Sr$_{6}$SiGeO$_{2}$ (space group No. 44), under 0.5 GPa by r2SCAN => lattice parameter along the a axis 7.089 angstrom, unit-cell parameter b 10.05 angstrom, c lattice constant 7.131 angstrom, theoretical density 4.304 g/cm³, nearest-neighbor distance averaged over all atoms 2.663 angstrom, shortest center-to-vertex distance in the Ge coordination polyhedron 3.162 angstrom